When a Ca_Nb center in L12 NbRh₃ (doped with 25% calcium) is calculated with HSE06, the mean density of states in a window of roughly ±0.4 eV centred on EF is 0.556 states/eV per atom.
We ran HSE06 on an Al_As center (next to 3 Pd and 6 Zr) in As1 Pd1 Zr1 in P31m (substitution level 1/9) (remark: doubtful: the average over energy may be far from the value at the Fermi level itself, and can even change the other way) and found that its mean density of states in a window of roughly ±0.4 eV centred on EF is 0.490 states/eV per atom.